First-principles data

When Ba3P2 (space group I-42d) is calculated with HSE06, the computed band gap including spin-orbit coupling is 0.64 eV.